Relaxed structures from a DFT study of a Ge vacancy near the interface of Al2O3 on Ge(001)

They can include metastable forms and reference structures, such as a clean host or a free molecule. Learned potentials proposed many of the starting structures, and made any amorphous part.

A periodic cell (Al52Ge95H4O90, charge -4), relaxed in r2SCAN:
241
Lattice="11.3521 0 0 0 11.3521 0 0.9681 0.4424 29.8057" pbc="T T T"
O 8.563 8.757 0.11
Ge 4.432 4.255 0.376
Ge 2.3 1.996 0.543
Ge 4.995 10.482 0.518
Ge 7.424 1.393 0.722
Ge 10.611 4.76 0.785
Ge 1.066 6.473 0.807
Ge 7.496 7.433 0.852
Ge 9.921 9.719 0.923
Ge 3.161 0.092 1.888
Ge 0.324 2.845 1.861
Ge 5.865 2.88 1.899
Ge 3.084 5.664 1.94
Ge 5.845 8.73 2.044
Ge 8.821 5.753 2.088
Ge 0.221 8.389 2.111
Ge 8.757 0.051 2.221
Ge 1.749 9.957 3.33
Ge 4.51 1.466 3.426
Ge 10.249 1.553 3.419
Ge 1.7 4.227 3.42
Ge 7.27 4.324 3.355
Ge 4.424 7.19 3.361
Ge 10.125 7.156 3.622
Ge 7.32 9.977 3.574
Ge 0.317 0.07 4.763
Ge 8.718 2.915 4.806
Ge 5.893 5.785 4.777
Ge 5.902 0.094 4.899
Ge 3.111 2.877 4.868
Ge 0.265 5.669 4.862
Ge 3.039 8.547 4.86
Ge 8.737 8.598 4.99
Ge 4.5 4.361 6.237
Ge 1.675 1.468 6.272
Ge 7.332 1.521 6.285
Ge 10.144 4.306 6.264
Ge 1.641 7.132 6.285
Ge 7.283 7.154 6.303
Ge 4.468 10.002 6.266
Ge 10.226 10.064 6.255
Ge 11.582 2.9 7.674
Ge 5.899 2.952 7.673
Ge 3.073 5.738 7.685
Ge 8.742 5.749 7.685
Ge 5.887 8.609 7.701
Ge 11.581 8.591 7.671
Ge 3.077 11.421 7.704
Ge 8.786 11.462 7.671
Ge 4.47 1.549 9.1
Ge 10.178 1.51 9.121
Ge 1.643 4.341 9.107
Ge 7.322 4.348 9.1
Ge 4.45 7.197 9.096
Ge 10.145 7.198 9.104
Ge 1.65 9.994 9.095
Ge 7.354 10.043 9.081
Ge 8.753 2.947 10.512
Ge 5.888 5.793 10.475
Ge 11.579 5.785 10.516
Ge 3.035 8.591 10.539
Ge 8.75 8.631 10.54
Ge 11.621 11.437 10.508
Ge 5.942 11.503 10.465
Ge 3.035 2.938 10.56
Ge 4.492 10.085 11.825
Ge 7.341 1.551 11.935
Ge 10.186 4.342 11.931
Ge 4.454 4.441 11.923
Ge 7.258 7.217 11.905
Ge 10.202 10.074 11.943
Ge 1.608 1.515 11.992
Ge 1.609 7.195 12.008
Ge 5.923 3.069 13.294
Ge 8.713 5.791 13.262
Ge 5.78 8.636 13.29
Ge 3.112 11.437 13.338
Ge 8.855 11.548 13.338
Ge 11.451 2.829 13.439
Ge 3.083 5.828 13.451
Ge 11.606 8.701 13.458
Ge 7.305 10.09 14.532
Ge 4.656 1.488 14.663
Ge 1.653 4.232 14.742
Ge 10.088 7.21 14.686
Ge 7.372 4.403 14.798
Ge 2.117 9.743 14.829
Ge 4.129 7.627 14.876
Ge 10.176 1.416 15.062
Ge 6.43 0.478 15.944
Ge 11.436 5.661 15.937
Ge 6.03 6.239 15.935
Ge 8.505 8.603 15.989
Ge 3.109 2.674 16.124
Ge 7.969 2.427 16.332
O 7.282 7.376 16.651
H 10.539 4.772 16.831
O 0.922 6.873 16.906
Ge 1.969 10.902 17.09
O 2.127 1.541 17.282
H 5.854 11.485 17.297
O 6.413 3.138 17.36
O 9.029 9.506 17.369
O 3.59 3.543 17.63
O 5.711 5.893 17.706
O 3.446 10.127 17.666
O 8.726 2.274 18.044
O 6.376 9.285 18.228
O 0.654 10.637 18.171
Al 5.265 4.238 18.346
Al 6.467 7.468 18.484
Al 1.933 2.981 18.601
Al 0.9 6.646 18.602
Al 4.672 9.438 18.675
Al 7.072 2.404 18.946
O 1.621 4.97 18.877
O 11.491 2.906 18.981
Al 8.358 9.37 18.989
O 5.819 1.254 19.214
O 10.673 6.095 19.369
O 8.029 7.6 19.375
O 1.353 8.074 19.448
Al 9.899 2.155 19.496
O 4.846 7.817 19.452
Al 11.801 9.553 19.53
O 6.628 3.947 19.712
O 4.37 4.755 19.796
O 10.086 9.06 19.811
Al 11.277 4.488 19.997
O 4.529 10.448 20.124
O 7.763 10.644 20.084
O 8.123 1.869 20.337
O 2.55 2.947 20.266
Al 2.718 4.871 20.345
Al 9.727 7.351 20.297
Al 6.095 11.309 20.258
O 10.292 0.657 20.564
O 9.818 3.673 20.634
O 1.39 10.626 20.811
Al 5.638 4.456 21.096
O 2.989 6.485 21.134
Al 4.458 7.511 21.17
Al 3.131 10.492 21.194
O 1.067 4.92 21.317
Al 8.58 0.326 21.367
Al 8.428 3.13 21.561
O 5.679 6.195 21.577
Al 11.643 0.436 21.673
O 11.148 7.36 21.714
O 8.759 6.97 21.804
Al 2.741 2.39 21.926
Al 1.387 6.608 21.882
O 3.499 8.959 22.035
O 6.347 11.595 22.032
O 3.471 0.679 22.1
O 4.591 3.355 22.077
O 6.297 8.588 22.086
O 7.292 4.244 22.306
Al 7.059 7.037 22.252
O 0.99 1.894 22.351
O 8.857 1.701 22.562
O 8.545 10.362 22.697
Al 10.025 7.132 23.041
Al 4.967 0.644 23.083
Al 6.801 9.902 23.127
O 11.297 10.922 23.194
O 2.597 3.27 23.53
O 1.717 6.74 23.552
Al 4.322 3.499 23.824
Al 3.874 9.097 23.775
O 7.388 6.485 23.929
O 5.137 10.407 23.852
Al 9.793 10.279 23.992
Al 0.914 2.711 24.08
Al 7.144 4.62 24.069
O 10.375 5.817 24.206
O 10.009 8.484 24.175
O 4.875 1.875 24.321
Al 8.895 1.859 24.273
O 10.322 2.907 24.419
O 4.506 7.641 24.357
O 7.417 2.801 24.545
O 5.336 4.814 24.509
Al 1.072 10.969 24.606
Al 12.126 5.977 24.695
O 2.615 10.069 24.654
O 7.158 9.145 24.85
O 9.052 11.598 24.996
O 1.328 1.282 25.113
O 0.832 4.291 25.169
Al 9.975 4.424 25.366
Al 4.925 6.387 25.415
Al 7.658 7.485 25.376
O 8.193 4.756 25.634
O 11.233 10.104 25.605
Al 10.712 8.316 25.944
Al 5.218 1.51 26.064
O 11.999 7.057 26.089
O 6.609 0.403 26.162
Al 7.359 3.282 26.307
Al 6.443 10.004 26.287
O 9.053 7.693 26.423
Al 3.263 10.216 26.395
O 3.755 0.64 26.462
O 6.363 6.875 26.469
O 2.733 3.187 26.624
O 3.679 5.995 26.583
Al 8.426 11.705 26.732
O 5.73 3.01 26.785
Al 2.179 1.516 26.891
O 8.544 2.167 26.893
O 4.891 9.623 26.933
Al 0.884 3.879 26.954
O 10.428 4.073 27.039
O 2.733 8.582 26.962
Al 2.087 6.926 27.237
O 7.944 10.009 27.326
O 1.723 11.032 27.268
Al 3.382 4.515 27.519
Al 11.311 10.609 27.491
O 10.011 0.414 27.589
O 11.941 2.226 27.551
O 10.737 8.945 27.672
Al 10.141 2.3 27.804
O 1.696 5.198 27.782
Al 9.008 8.729 27.983
Al 6.452 6.828 28.291
Al 3.838 8.612 28.443
O 2.709 1.448 28.908
O 7.996 7.568 28.9
O 6.591 5.264 29.025
O 2.461 7.38 28.962
O 5.177 7.696 28.993
H 5.652 10.345 28.97
O 4.099 4.172 29.054
Al 2.184 11.141 29.066
H 10.99 5.012 29.206
O 9.542 2.571 29.447
O 3.311 9.948 29.439
O 11.81 10.837 29.351
O 7.278 0.679 29.725

A periodic cell (Al52Ge95H4O90, charge -4), relaxed in r2SCAN:
241
Lattice="11.3521 0 0 0 11.3521 0 0.9681 0.4424 29.8057" pbc="T T T"
O 8.509 8.782 0.062
Ge 5.029 10.595 0.429
Ge 2.066 1.979 0.506
Ge 4.397 4.246 0.476
Ge 7.49 1.434 0.699
Ge 10.587 4.892 0.731
Ge 1.069 6.552 0.807
Ge 7.457 7.474 0.833
Ge 9.877 9.729 0.873
Ge 3.347 0.337 1.877
Ge 0.289 3.037 1.901
Ge 5.976 2.95 1.911
Ge 3.071 5.75 1.952
Ge 5.827 8.819 1.985
Ge 8.839 5.87 2.093
Ge 0.237 8.485 2.064
Ge 8.773 0.073 2.202
Ge 1.752 10.138 3.214
Ge 4.462 7.267 3.331
Ge 10.285 1.566 3.389
Ge 7.333 4.425 3.366
Ge 4.632 1.605 3.493
Ge 1.751 4.308 3.457
Ge 10.184 7.241 3.617
Ge 7.334 10.008 3.554
Ge 0.36 0.144 4.773
Ge 8.796 2.985 4.777
Ge 5.927 5.865 4.777
Ge 3.079 8.694 4.755
Ge 5.971 0.138 4.915
Ge 3.153 2.95 4.904
Ge 0.307 5.753 4.871
Ge 8.771 8.651 4.983
Ge 1.694 7.258 6.23
Ge 1.725 1.518 6.289
Ge 7.412 1.576 6.272
Ge 4.547 4.442 6.25
Ge 10.21 4.358 6.26
Ge 7.337 7.203 6.309
Ge 4.51 10.053 6.251
Ge 10.254 10.12 6.255
Ge 8.826 0.16 7.692
Ge 0.278 2.951 7.682
Ge 5.962 3 7.658
Ge 3.11 5.838 7.663
Ge 8.796 5.78 7.678
Ge 0.28 8.658 7.666
Ge 5.934 8.656 7.692
Ge 3.126 11.451 7.7
Ge 4.549 1.556 9.085
Ge 10.23 1.552 9.132
Ge 1.703 4.392 9.099
Ge 7.381 4.38 9.102
Ge 4.508 7.249 9.094
Ge 10.216 7.216 9.086
Ge 1.697 10.051 9.11
Ge 7.389 10.072 9.105
Ge 3.093 2.925 10.52
Ge 8.78 2.959 10.525
Ge 5.943 5.825 10.464
Ge 11.652 5.822 10.528
Ge 3.096 8.632 10.531
Ge 8.82 8.639 10.515
Ge 5.966 11.504 10.518
Ge 11.657 11.486 10.526
Ge 4.549 4.384 11.862
Ge 10.212 4.367 11.917
Ge 7.333 7.226 11.906
Ge 10.32 9.996 11.927
Ge 4.437 10.16 11.908
Ge 1.738 1.479 12.024
Ge 7.397 1.543 11.987
Ge 1.648 7.283 12.003
Ge 5.877 8.716 13.233
Ge 3.154 5.798 13.27
Ge 8.741 5.761 13.305
Ge 8.929 11.447 13.297
Ge 11.533 2.856 13.366
Ge 5.931 3.021 13.357
Ge 0.546 8.928 13.541
Ge 2.882 11.198 13.565
Ge 10.185 7.344 14.489
Ge 1.683 4.348 14.617
Ge 7.337 10.123 14.604
Ge 4.567 1.439 14.671
Ge 4.406 7.372 14.704
Ge 7.494 4.239 14.865
Ge 10.453 1.201 14.956
Ge 11.462 5.794 15.806
Ge 6.513 0.644 15.922
Ge 6.256 6.113 15.86
Ge 2.993 2.795 16.029
Ge 8.604 8.57 15.96
Ge 8.484 2.244 16.108
O 7.462 7.257 16.647
Ge 1.218 11.345 16.69
H 10.653 4.889 16.767
O 0.881 7.022 16.898
Ge 3.172 7.41 17.024
O 1.798 1.928 17.171
H 6.123 11.592 17.335
O 9.117 9.437 17.377
O 6.181 3.344 17.527
O 3.385 3.766 17.512
O 3.566 9.091 17.463
O 5.652 5.988 17.619
O 8.733 2.398 17.924
Al 4.959 4.375 18.131
O 6.476 9.193 18.174
O 11.821 10.874 18.202
Al 6.588 7.382 18.445
Al 1.793 3.165 18.537
Al 0.792 6.686 18.614
Al 4.789 9.244 18.666
Al 6.998 2.505 18.851
O 1.601 5.076 18.882
O 11.406 3.02 19.024
Al 8.332 9.352 18.956
O 5.757 1.346 19.26
O 10.622 6.119 19.412
O 8.081 7.562 19.392
O 1.259 8.161 19.364
Al 9.85 2.193 19.485
Al 11.716 9.655 19.455
O 5.05 7.727 19.56
O 4.443 4.736 19.768
O 10.042 9.105 19.859
O 4.456 10.435 19.925
O 8.174 1.762 20.135
O 6.929 3.835 20.104
Al 11.17 4.516 20.093
O 7.681 10.599 20.064
O 2.52 3.019 20.199
Al 6.035 11.335 20.195
Al 2.732 4.906 20.313
Al 9.7 7.392 20.337
O 10.292 0.661 20.576
O 9.731 3.68 20.68
O 1.372 10.623 20.77
Al 5.635 4.432 21.12
O 2.994 6.515 21.118
Al 3.115 10.478 21.092
Al 4.53 7.502 21.237
Al 8.573 0.333 21.267
Al 8.155 3.199 21.343
O 1.058 4.929 21.331
Al 11.64 0.416 21.646
O 5.628 6.123 21.689
O 11.147 7.353 21.748
Al 2.719 2.409 21.852
Al 1.391 6.598 21.904
O 8.738 6.982 21.854
O 3.432 0.667 22.027
O 3.525 8.985 22.002
O 6.208 11.486 21.992
O 4.543 3.346 22.056
O 6.227 8.489 22.152
O 0.972 1.886 22.312
Al 7.042 6.938 22.318
O 8.579 1.741 22.451
O 7.301 4.297 22.469
O 8.493 10.368 22.659
Al 4.885 0.603 23.067
Al 10.016 7.111 23.065
Al 6.749 9.897 23.068
O 11.251 10.907 23.169
O 2.563 3.252 23.499
O 1.708 6.708 23.582
Al 4.284 3.49 23.801
Al 3.85 9.071 23.754
O 5.092 10.389 23.895
Al 0.877 2.691 24.019
O 7.348 6.471 24.014
Al 9.725 10.277 23.957
Al 8.794 1.872 24.141
Al 7.109 4.599 24.167
O 9.981 8.477 24.185
O 4.821 1.855 24.3
O 10.355 5.802 24.255
O 10.258 2.883 24.377
O 4.415 7.618 24.425
O 5.282 4.784 24.562
O 2.57 10.023 24.631
Al 1.03 10.922 24.558
O 7.346 2.755 24.654
Al 12.109 5.932 24.712
O 7.14 9.165 24.839
O 9.005 11.635 24.957
O 1.298 1.244 25.055
O 0.836 4.237 25.164
Al 9.924 4.378 25.371
Al 7.631 7.521 25.389
Al 4.908 6.358 25.45
O 11.209 10.077 25.593
O 8.155 4.713 25.723
Al 10.707 8.272 25.94
Al 5.165 1.503 26.04
O 12.01 6.99 26.135
O 6.564 0.413 26.18
Al 6.412 10.012 26.265
O 3.718 0.592 26.433
Al 7.295 3.245 26.389
O 9.036 7.671 26.425
Al 3.243 10.154 26.351
O 6.336 6.918 26.489
O 2.755 3.106 26.63
O 3.774 5.892 26.728
Al 8.391 11.723 26.71
Al 2.121 1.448 26.756
O 5.621 3.007 26.843
Al 0.906 3.836 26.942
O 10.442 4.031 27.032
O 2.754 8.514 26.951
O 4.875 9.618 26.956
O 8.457 2.16 27.056
O 1.698 10.977 27.222
Al 2.14 6.838 27.26
O 7.917 10 27.315
Al 11.269 10.582 27.433
O 11.945 2.174 27.506
O 9.996 11.76 27.537
Al 3.472 4.346 27.593
O 10.716 8.917 27.663
Al 10.14 2.278 27.79
O 1.77 5.09 27.837
Al 8.978 8.705 27.96
Al 6.395 6.844 28.289
Al 3.87 8.621 28.426
O 6.261 5.205 28.877
O 7.991 7.49 28.897
H 5.561 10.544 28.881
O 2.633 1.371 28.961
O 2.533 7.334 28.96
Al 2.133 11.058 28.995
O 5.232 7.797 29.068
H 10.986 5.079 29.155
O 3.956 3.795 29.334
O 11.765 10.822 29.297
O 3.289 9.928 29.439
O 9.674 2.58 29.478
O 7.338 0.757 29.662

A periodic cell (Al52Ge95H4O90, charge -4), relaxed in r2SCAN:
241
Lattice="11.3521 0 0 0 11.3521 0 0.9681 0.4424 29.8057" pbc="T T T"
O 8.571 8.764 0.108
Ge 4.447 4.261 0.362
Ge 2.312 1.999 0.535
Ge 5.005 10.486 0.531
Ge 7.44 1.396 0.735
Ge 10.624 4.766 0.801
Ge 1.079 6.482 0.812
Ge 7.502 7.442 0.851
Ge 9.933 9.725 0.92
Ge 3.173 0.106 1.9
Ge 0.34 2.848 1.872
Ge 5.878 2.891 1.903
Ge 3.1 5.67 1.94
Ge 8.829 5.765 2.097
Ge 0.232 8.4 2.117
Ge 5.856 8.735 2.06
Ge 8.776 0.056 2.233
Ge 1.754 9.971 3.345
Ge 4.523 1.48 3.437
Ge 10.266 1.558 3.442
Ge 1.715 4.237 3.429
Ge 7.278 4.336 3.37
Ge 4.433 7.194 3.378
Ge 10.133 7.169 3.631
Ge 7.334 9.986 3.587
Ge 0.328 0.077 4.8
Ge 8.728 2.924 4.821
Ge 5.901 5.793 4.804
Ge 5.913 0.106 4.912
Ge 3.123 2.89 4.884
Ge 0.274 5.681 4.872
Ge 3.044 8.558 4.874
Ge 8.746 8.608 5.009
Ge 1.694 1.485 6.301
Ge 7.34 1.534 6.306
Ge 10.151 4.322 6.279
Ge 4.505 4.37 6.268
Ge 1.64 7.146 6.304
Ge 7.291 7.17 6.33
Ge 4.478 10.012 6.279
Ge 10.228 10.068 6.291
Ge 8.781 0.119 7.702
Ge 11.586 2.916 7.693
Ge 5.912 2.963 7.706
Ge 3.071 5.755 7.708
Ge 8.754 5.766 7.713
Ge 5.89 8.626 7.728
Ge 11.582 8.596 7.712
Ge 3.104 11.437 7.731
Ge 10.177 1.528 9.137
Ge 1.64 4.355 9.133
Ge 7.327 4.374 9.133
Ge 4.449 7.215 9.121
Ge 1.666 10.016 9.107
Ge 7.349 10.058 9.129
Ge 4.507 1.552 9.151
Ge 10.144 7.2 9.164
Ge 8.757 2.965 10.54
Ge 5.877 5.809 10.511
Ge 11.625 11.454 10.51
Ge 5.961 0.156 10.56
Ge 3.055 2.962 10.57
Ge 11.599 5.798 10.578
Ge 3.034 8.617 10.561
Ge 8.726 8.639 10.595
Ge 4.484 10.081 11.895
Ge 10.227 10.079 11.948
Ge 1.629 1.525 11.976
Ge 7.384 1.591 12.021
Ge 10.174 4.347 11.98
Ge 4.423 4.486 11.963
Ge 1.65 7.208 12.049
Ge 7.199 7.244 11.982
Ge 5.875 3.089 13.329
Ge 8.684 5.809 13.29
Ge 8.947 0.205 13.393
Ge 11.552 2.877 13.449
Ge 5.718 8.661 13.44
Ge 3.059 11.432 13.362
Ge 3.213 6.01 13.54
Ge 11.613 8.71 13.457
Ge 7.329 10.145 14.511
Ge 4.583 1.507 14.69
Ge 1.71 4.388 14.655
Ge 10.062 7.233 14.694
Ge 7.28 4.49 14.814
Ge 1.966 9.855 14.935
Ge 10.19 1.583 15.11
Ge 4.047 8.024 15.367
Ge 6.409 0.511 15.906
Ge 11.439 5.686 15.911
Ge 5.944 6.339 16.033
Ge 8.486 8.651 15.991
Ge 3.058 2.839 16.065
Ge 7.853 2.528 16.374
Ge 0.762 0.275 16.54
O 7.192 7.544 16.741
H 10.588 4.771 16.823
O 0.949 6.893 16.859
O 4.174 8.905 16.942
O 1.814 1.858 17.107
O 9.069 9.564 17.344
H 5.933 11.52 17.306
O 6.336 3.098 17.399
O 3.58 3.562 17.633
O 5.862 5.854 17.796
O 8.691 2.321 18.041
O 11.833 10.914 18.09
Al 5.261 4.237 18.381
Al 1.867 3.113 18.563
Al 0.966 6.732 18.562
Al 6.605 7.45 18.586
Al 4.676 9.15 18.553
O 6.46 9.412 18.606
O 1.659 5.042 18.859
Al 7.037 2.317 18.974
O 11.435 3.016 18.992
Al 8.54 9.383 19.003
O 5.934 1.022 19.117
O 1.458 8.253 19.225
O 10.763 6.173 19.381
O 8.188 7.605 19.373
Al 11.849 9.693 19.37
Al 9.869 2.222 19.519
O 4.985 7.679 19.503
O 6.569 3.852 19.741
O 4.368 4.781 19.815
O 10.214 9.077 19.776
O 4.303 10.366 19.761
Al 6.185 10.903 19.936
Al 11.258 4.55 20.027
O 7.982 10.649 20.064
O 2.518 2.985 20.227
O 8.134 1.902 20.344
Al 2.719 4.905 20.34
Al 9.831 7.394 20.331
O 10.299 0.744 20.581
O 9.79 3.754 20.672
O 1.374 10.674 20.711
Al 3.12 10.485 21.044
Al 5.624 4.435 21.113
O 2.989 6.542 21.12
Al 4.524 7.507 21.219
O 1.085 4.937 21.326
Al 8.552 0.358 21.365
Al 11.65 0.445 21.647
Al 8.415 3.149 21.579
O 5.688 6.149 21.634
O 11.208 7.384 21.74
O 8.809 6.983 21.811
O 6.303 11.385 21.82
Al 2.751 2.384 21.877
Al 1.425 6.594 21.94
O 3.487 0.659 21.97
O 4.583 3.313 22.045
O 6.309 8.525 22.038
O 3.56 9.014 21.978
O 1.01 1.888 22.342
O 7.282 4.251 22.322
Al 7.1 6.983 22.258
O 8.791 1.708 22.578
O 8.542 10.373 22.701
Al 5.003 0.603 22.919
Al 10.061 7.135 23.059
Al 6.802 9.878 23.054
O 11.312 10.913 23.169
O 2.616 3.25 23.512
O 1.764 6.708 23.599
Al 3.896 9.129 23.735
Al 4.342 3.457 23.799
O 5.17 10.415 23.81
O 7.418 6.466 23.935
Al 9.801 10.284 23.977
Al 0.936 2.702 24.067
Al 7.143 4.61 24.088
O 4.922 1.814 24.214
O 10.396 5.815 24.216
O 10.028 8.491 24.177
Al 8.897 1.86 24.284
O 4.511 7.649 24.3
O 10.324 2.907 24.404
O 5.329 4.802 24.486
O 7.421 2.802 24.559
O 2.63 10.065 24.631
Al 1.086 10.964 24.583
Al 12.142 5.961 24.726
O 7.163 9.124 24.815
O 9.083 11.601 24.998
O 1.333 1.274 25.102
O 0.844 4.27 25.168
Al 9.98 4.413 25.371
Al 4.916 6.394 25.377
Al 7.668 7.482 25.372
O 11.26 10.103 25.601
O 8.199 4.749 25.654
Al 10.724 8.321 25.946
Al 5.237 1.478 25.976
O 6.632 0.391 26.125
O 12.003 7.055 26.103
Al 6.457 9.995 26.247
Al 7.355 3.272 26.32
O 3.767 0.637 26.412
O 6.358 6.874 26.447
O 9.062 7.691 26.42
Al 3.278 10.21 26.373
O 2.738 3.179 26.616
O 3.682 5.994 26.557
O 5.709 2.984 26.728
Al 8.437 11.697 26.726
Al 2.197 1.506 26.874
O 8.543 2.159 26.907
O 4.907 9.624 26.908
Al 0.9 3.862 26.956
O 10.443 4.057 27.039
O 2.748 8.577 26.954
Al 2.099 6.922 27.238
O 7.95 10.002 27.307
O 1.747 11.027 27.264
Al 3.401 4.508 27.498
Al 11.33 10.612 27.482
O 11.955 2.208 27.551
O 10.021 11.759 27.588
O 10.743 8.952 27.669
Al 10.153 2.288 27.807
O 1.713 5.19 27.774
Al 9.014 8.732 27.978
Al 6.46 6.827 28.272
Al 3.847 8.612 28.436
O 2.735 1.443 28.903
O 8 7.574 28.898
O 4.118 4.173 29.037
O 6.602 5.258 28.999
O 2.466 7.382 28.962
O 5.184 7.689 28.979
H 5.67 10.345 28.981
Al 2.203 11.138 29.06
H 11.009 5.017 29.218
O 11.827 10.838 29.347
O 3.328 9.946 29.439
O 9.559 2.564 29.452
O 7.294 0.679 29.744
